Simulation summary

AsH3 on the clean TiN(111) surface, Ti-terminated, molecularly adsorbed at 1.08 per nm²; vdW-DF2 (remark: the same calculation in r2SCAN+rVV10 missed its lab check; at best metastable, as a reacted form is lower in r2SCAN+rVV10); binding energy to the surface (negative if bound): -0.64 eV
SiHCl3 adsorbed on Si-terminated tetragonal MoSi2(112) precovered with 6.5 Br per nm², 1.24 nm² cell; optB88-vdW//rev-vdW-DF2 (remark: the same calculation in rev-vdW-DF2 missed its lab check on clean surfaces; the surface itself rearranges; the layer rearranges into a lower form than its reference); ΔE_ads (negative for stable adsorption): -0.41 eV; adsorption energy difference from the bare surface (positive if weaker): 0.09 eV
MoCl5 on hydroxylated monoclinic HfO2(001) with 7.6 bridging OH per nm², molecularly adsorbed at 0.95 per nm²; HSE06-D3//r2SCAN+rVV10 (remark: not checked against measurements; at best metastable, as a reacted form is lower in r2SCAN+rVV10); binding energy to the surface (negative if bound): -2.32 eV
InMe3 adsorbed on Ge(111), with one Cl on each top Ge atom, coverage 0.80 per nm², intact; rev-vdW-DF2//r2SCAN+rVV10 (remark: not checked against measurements); binding energy to the surface (negative if bound): -0.38 eV
H2 on CH2CHCH2/Ir(211) at a precoverage of 1.8 CH2CHCH2/nm², cell cross-section 1.09 nm^2; rev-vdW-DF2 (remark: this method missed its lab check on clean surfaces; it may split as it lands); ΔE_ads (negative for stable adsorption): -0.09 eV
AlClI2 adsorbed on the Al-terminated NiAl(100) surface; r2SCAN+rVV10//rev-vdW-DF2 (remark: the same calculation in rev-vdW-DF2 missed its lab check; some starts fell apart, so it may be short-lived); ΔE_ads (negative for stable adsorption): -3.20 eV; formation energy relative to Al(s), HCl(g), HI(g) and H2(g): -6.12 eV
SiMe4 adsorbed on a free monolayer of WSe2, molecularly adsorbed at 0.66 per nm²; r2SCAN+rVV10 (remark: not checked against measurements); binding energy to the surface (negative if bound): -0.35 eV
WCl5/Si0.5Ge0.5(100)-p(2×2), bare surface, buckled dimers, molecularly adsorbed at 0.82 per nm²; RPBE-D3//r2SCAN+rVV10 (remark: the same calculation in r2SCAN+rVV10 missed its lab check; distant slab atoms move, so it may depend on the cell's size; one random arrangement of the alloy; at best metastable, as a reacted form is lower in r2SCAN+rVV10); binding energy to the surface (negative if bound): -1.71 eV
OH on an AlN(0001) slab with 75% as many F as top Al atoms, molecularly adsorbed at 1.00 per nm²; HSE06-D3//r2SCAN+rVV10 (remark: not checked against measurements; the slab has an unscreened polarization field; a bond of the surface opens); binding energy to the surface (negative if bound): -2.25 eV
Cl2 on the clean rutile SnO2(110) surface, molecularly adsorbed at 0.78 per nm²; r2SCAN+rVV10 (remark: not checked against measurements; depends on the slab's thickness; at best metastable, as a reacted form is lower in r2SCAN+rVV10); binding energy to the surface (negative if bound): -0.87 eV
SiH4 on acac-precovered Mo(321) (1.8 acac/nm²), 1.67 nm² cell, acac: acetylacetonate; RPBE//rev-vdW-DF2 (remark: the same calculation in rev-vdW-DF2 missed its lab check on clean surfaces; an adsorbed state may be short-lived; it may split as it lands; the layer has a lower arrangement that the search missed); ΔE_ads (negative for stable adsorption): -0.74 eV
AlCl3(ads) on (Al,Ir)-terminated IrAl(110) (Ir precoverage = 15.6 atoms/nm²), cell cross-section 1.02 nm^2; rev-vdW-DF2 (remark: this method missed its lab check on clean surfaces; an adsorbed state may be short-lived); ΔE_ads (negative for stable adsorption): -2.22 eV; adsorption energy difference from the bare surface (positive if weaker): -0.14 eV
CH4 adsorbed on Cl-precovered (3.9 nm⁻²) Si-terminated NbSi2(10-12), cell cross-section 1.53 nm^2; RPBE//rev-vdW-DF2 (remark: the same calculation in rev-vdW-DF2 missed its lab check on clean surfaces); ΔE_ads (negative for stable adsorption): 0.07 eV; adsorption energy difference from the bare surface (positive if weaker): 0.02 eV
SiH4 on Co/Si-terminated CoSi(100) with preadsorbed Cp (1.9 nm⁻²), cell cross-section 1.56 nm^2; rev-vdW-DF2 (remark: this method missed its lab check on clean surfaces); ΔE_ads (negative for stable adsorption): -1.15 eV
iPrOH adsorbed on fluorinated anatase TiO2(101), with 5.2 terminal F and 5.2 bridging F per nm², coverage 0.86 per nm², intact; r2SCAN+rVV10 (remark: not checked against measurements); binding energy to the surface (negative if bound): -0.73 eV
SiH2Cl2 on hexagonal La2O3(0001) fluorinated to 15.0 F per nm², molecularly adsorbed at 0.83 per nm²; ωB97M-V//r2SCAN+rVV10 (remark: not checked against measurements; one of several forms of this termination; the surface is metastable, as it has a lower form); binding energy to the surface (negative if bound): -0.63 eV